Q: What does B2GP-PLYP-D3(BJ)//ωB97X-D3(BJ) give for the gas-phase ion-pair formation e⁻ + RhMe(CO)3 → Rh(CO)3⁺ + CH3⁻ + e⁻ (remark: not checked against measurements)?
A: The Eth (thermochemical, 0 K) is 10.07 eV.